{"formula": "a 5-atom Ta cluster on monolayer WSe2", "case": "unreacted with the surface", "xc": "rev-vdW-DF2", "remark": "the same calculation in r2SCAN+rVV10 missed its lab check; rests on an intact structure that is metastable against reacting with the surface; the flat form isn't level", "energy of the heaped or upright form less the flat-lying form [eV]": -2.06}
{"formula": "a 4-atom Au cluster on Ta(110)", "case": "unreacted with the surface", "xc": "DFT-PBEsol", "remark": "the same calculation in r2SCAN+rVV10 missed its lab check", "energy of the heaped or upright form less the flat-lying form [eV]": 1.53}
{"formula": "2-atom W cluster adsorbed on Si(111) whose top Si atoms each carry one CH3", "case": "adsorbed without reacting with the surface", "xc": "DFT-PBEsol", "remark": "the same calculation in r2SCAN+rVV10 missed its lab check", "energy of the heaped or upright form less the flat-lying form [eV]": -0.34}
{"formula": "In_4 on clean α-Al2O3(0001)", "case": "adsorbed without reacting with the surface", "xc": "DFT-PBEsol", "remark": "the same calculation in r2SCAN+rVV10 missed its lab check; the flat form isn't level", "energy of the heaped or upright form less the flat-lying form [eV]": 0.55}
{"formula": "a 5-atom Ta cluster on Al(111)", "case": "unreacted with the surface", "xc": "r²SCAN+rVV10", "remark": "this method missed its lab check; a larger cell may hold a lower, longer shape; rests on an intact structure that is metastable against reacting with the surface", "energy of the heaped or upright form less the flat-lying form [eV]": 0.05}
{"formula": "In_5 on one layer of hexagonal BN (h-BN)", "case": "adsorbed without reacting with the surface", "xc": "r²SCAN+rVV10", "remark": "this method missed its lab check", "energy of the heaped or upright form less the flat-lying form [eV]": 0.00}
{"formula": "Ag_6 on TiN(111) with the next N plane completely substituted by NH groups", "case": "adsorbed without reacting with the surface", "xc": "DFT-PBEsol", "remark": "the same calculation in r2SCAN+rVV10 missed its lab check; a larger cell may hold a lower, longer shape; an idealized termination", "energy of the heaped or upright form less the flat-lying form [eV]": -0.11}
{"formula": "Au_n (n = 3) on O-precovered Ru(0001) (¼ ML O in hcp hollows, 2×2 periodicity)", "case": "adsorbed without reacting with the surface", "xc": "DFT-PBEsol", "remark": "the same calculation in r2SCAN+rVV10 missed its lab check", "energy of the heaped or upright form less the flat-lying form [eV]": 0.50}
{"formula": "a 4-atom Ti cluster on bare cubic TaN(100), distorted", "case": "unreacted with the surface", "xc": "RPBE", "remark": "the same calculation in r2SCAN+rVV10 missed its lab check; rests on an intact structure that is metastable against reacting with the surface; a soft, vacancy-free slab, unlike the real crystal", "energy of the heaped or upright form less the flat-lying form [eV]": 2.37}
{"formula": "Ni_6 on α-cristobalite SiO2(101) with 4.9 F/nm²", "case": "adsorbed without reacting with the surface", "xc": "rev-vdW-DF2", "remark": "the same calculation in r2SCAN+rVV10 missed its lab check; rests on an intact structure that is metastable against reacting with the surface; the flat form isn't level", "energy of the heaped or upright form less the flat-lying form [eV]": -1.40}
{"formula": "cluster of 5 Al atoms on Cu(111)", "case": "adsorbed without reacting with the surface", "xc": "DFT-PBEsol", "remark": "the same calculation in r2SCAN+rVV10 missed its lab check; a larger cell may hold a lower, longer shape", "energy of the heaped or upright form less the flat-lying form [eV]": 0.62}
{"formula": "6-atom Cu cluster on the β-Si3N4(10-10) surface with NH2 and NH groups at 4.5 and 4.5 per nm², respectively", "case": "adsorbed without reacting with the surface", "xc": "rev-vdW-DF2", "remark": "the same calculation in r2SCAN+rVV10 missed its lab check; may include a change of the surface itself", "energy of the heaped or upright form less the flat-lying form [eV]": -0.18}
{"formula": "a 4-atom In cluster on monolayer MoS2", "case": "unreacted with the surface", "xc": "HSE06+D3(BJ)//r²SCAN+rVV10", "remark": "the same calculation in r2SCAN+rVV10 missed its lab check; a larger cell may hold a lower, longer shape; the program warned about an electronic state", "energy of the heaped or upright form less the flat-lying form [eV]": 0.79}
{"formula": "a 6-atom Ru cluster on bare β-Mo2N(001)", "case": "unreacted with the surface", "xc": "RPBE", "remark": "the same calculation in r2SCAN+rVV10 missed its lab check; a larger cell may hold a lower, longer shape; the flat form isn't level", "energy of the heaped or upright form less the flat-lying form [eV]": -0.34}
{"formula": "a 3-atom Cu cluster on bare GaN(10-10)", "case": "unreacted with the surface", "xc": "DFT-PBEsol", "remark": "the same calculation in r2SCAN+rVV10 missed its lab check", "energy of the heaped or upright form less the flat-lying form [eV]": 0.99}
{"formula": "a 5-atom Ir cluster on bare IrO2(110)", "case": "unreacted with the surface", "xc": "r²SCAN+rVV10", "remark": "this method missed its lab check; the thin slab distorts", "energy of the heaped or upright form less the flat-lying form [eV]": -0.98}
{"formula": "Ag_3 on single-layer WS2", "case": "adsorbed without reacting with the surface", "xc": "r²SCAN+rVV10", "remark": "this method missed its lab check", "energy of the heaped or upright form less the flat-lying form [eV]": -0.25}
{"formula": "cluster of 6 Al atoms on graphene", "case": "adsorbed without reacting with the surface", "xc": "rev-vdW-DF2", "remark": "the same calculation in r2SCAN+rVV10 missed its lab check; the program warned about an electronic state", "energy of the heaped or upright form less the flat-lying form [eV]": -0.45}